* K₀.₅Ag₀.₅TaO₃/LaAl₀.₅In₀.₅O₃ heterojunction, pseudomorphic on PbHf₀.₇₅Ti₀.₂₅O₃(001): a dielectric-dependent hybrid + spin-orbit coupling (remark: this method failed a lab check: barrier for electrons) electron barrier from the first layer into the second 2.097 eV
* InAlAs (In content 81.25%)/AlAsSb (Sb content 43.75%) heterojunction, pseudomorphic on InP(001): HSE06 + spin-orbit coupling electron barrier from the first layer into the second 0.752 eV, hole barrier from the first layer into the second 0.049 eV, calculated first layer's gap 0.751 eV, calculated second layer's gap 1.553 eV